1. rhombohedral Fe6NO (R-3): DFT-r2SCAN (remark: doubtful) elastic modulus C11 200.0 GPa, elastic modulus C12 206.3 GPa, elastic modulus C13 105.8 GPa, elastic modulus C33 259.1 GPa, elastic modulus C44 -5.17 GPa
2. CrMo2C2 (R-3m): DFT-PBEsol D(E) averaged from about 0.2 eV below to about 0.2 eV above EF 0.857 states/eV per atom, electron spin polarization in an energy window around EF 30.56 %, isotropic shear modulus μ (Hill approximation) 109.8 GPa, Young's modulus (Voigt–Reuss–Hill average) 291.9 GPa, elastic modulus C11 432.4 GPa, elastic modulus C12 163.7 GPa
3. rhombohedral Cd3Be2S4Te (R3m): DFT-HSE06 calculated minimum vertical band gap 1.797 eV, hole conductivity effective mass (directional harmonic mean) 0.402 m0
4. orthorhombic Cu2InCd3Mg2 (C222): DFT-PBEsol compression modulus 68 GPa